DFT results

r2SCAN predicts that SrNi4Si (P4/nmm, No. 129) has a volume of 16.6 Å³/atom.
r2SCAN gives ScZn2Ga (Cmcm, No. 63) a volume of 16.6 Å³/atom.
r2SCAN gives La3Pd7Ge4 (C2/m, No. 12) a volume of 19.2 Å³/atom.
r2SCAN predicts that BaTa3Zn5 (Pmma, No. 51) has a volume of 19.9 Å³/atom.